First-principles data

[RPBE on rescaled r²SCAN geometries] Ru [P63/mmc], brittle cleavage along a (0001) sheet of Co solutes occupying Ru lattice sites, 1 Co per primitive in-plane unit cell (planar density 15.79 × 10¹⁴ cm⁻²), electrically neutral cell, fracture plane between layers originally 2.13 Å apart (remark: not checked against measurements): change in the work of rigid separation from the pure host value, per cobalt atom = -0.29 eV, rigid-block cohesive strength estimated at the separation of maximum traction in r2SCAN = 29.0 GPa, relative change in maximum cleavage stress with respect to the pristine crystal, estimated at the separation where the r²SCAN traction peaks = -15.1 %